DFT results

formula, space group, system, method, result, observed
LuPd2Si(100), #62, thickness t = 3.6 Å, HSE06, density of states N(E) averaged over approximately EF ± 0.2 eV 0.450 states/eV per atom, -
MnFeRh4Al2, P4/mmm, -, r2SCAN-L, density of states N(E) averaged over approximately EF ± 0.4 eV 0.332 states/eV per atom; spin polarisation of the electronic states near the Fermi level -3.39 %; max. atomic spin moment ms 3.731 Bohr magnetons, -
SrCa8Pd6, #148, -, PET-OMat-S (machine-learned potential), lowest zone-center optical phonon frequency (negative if imaginary) 46.98 cm⁻¹, -
Ru2Co2NiAl5(010), #38, thickness t = 8.1 Å, HSE12s, magnetization M 0.3 μB per atom, -
WRh8, -, "film, in (110) orientation,, ~11 Å thick ({100} of the parent cubic lattice), outermost Rh replaced by Pt", PBEsol, mean distance to the closest neighbouring atom 2.646 Å; separation of the outermost nuclei along the surface normal 9.520 Å; substituent–host nearest-neighbor distance in the film 2.671 Å, -
HfAuZn4, P6/mmm, "neutral Au-on-Hf antisite, 36-atom cell", PBEsol, density of states N(E) averaged over approximately EF ± 0.4 eV 0.345 states/eV per atom, -
Ta2NbNi3Al6, #8, "neutral Al-site vacancy (site 4 of 6), 36 atoms/cell", r2SCAN, density of states N(E) averaged over approximately EF ± 0.4 eV 0.636 states/eV per atom, -
Mg2Si, P4/nmm, "(100) surface, 4.1 Å film", MACE-MPA-0 (machine-learned potential), E_surf 0.6 J/m2, -
Cd2SeTe, Pmn21, "(110) surface, 8.0 Å film", PBEsol, computed minimum direct energy gap 1.068 eV, -
Ti2InN MAX phase(11-20), -, thickness t = 7.6 Å, r2SCAN, mean distance to the closest neighbouring atom 2.244 Å; z_max − z_min of the slab's atomic positions 6.388 Å; shortest nearest-neighbor distance 1.947 Å, -
tetragonal bismuth oxybromide, -, "two-dimensional (2D) nanosheet, layer number N = 1", HSE06+D3, computed minimum direct energy gap 4.048 eV, "bulk BiOBr (P4/nmm): smallest direct gap 3.0 eV (293 K, optical absorption)"
K2ScTlBr6, #146, "neutral Br-site vacancy (site 2 of 2), 30 atoms/cell", r2SCAN, average outward movement of the atoms coordinating the defect site -0.132 Å; maximum host-atom displacement Δr_max 1.826 Å, -
BaSr3CaZn, #139, -, PET-OMat-S (machine-learned potential), bulk modulus B 14 GPa, -
strontium selenate(001), #88, thickness t = 12.1 Å, HSE06, computed E_gap 5.8 eV, -
RuNi2Cu(110), #123, thickness t = 3.6 Å, PBEsol, E_vac − EF 5.0 eV, -
TiNi2Sn, #225, -, TM, density of states N(E) averaged over approximately EF ± 0.4 eV 0.645 states/eV per atom, -